With PET-OMat-S (machine-learned potential), we obtain for CoCu6Ni (space group P4/mmm) a V/N of 11.6 Å³ per atom.